{"formula": "low-density amorphous InGaZnO4 (5.53 g/cm³)", "case": "O atom (bonded to 2 In, 1 Ga and 1 Zn; 3.06 Å from the defect) at an O vacancy (charge +2; the missing O was bonded to 2 In and 1 Ga; nearest metals In at 2.1 Å, In at 2.5 Å, Ga at 2.6 Å, Ga at 3.2 Å and Zn at 3.6 Å)", "xc": "DFT (r2SCAN)", "remark": "such values missed their lab check; a learned potential made the glass; includes a lasting rearrangement of the glass", "electric quadrupole coupling constant C_Q of the O-17 nucleus [MHz]": -2.54, "EFG tensor asymmetry": 0.80}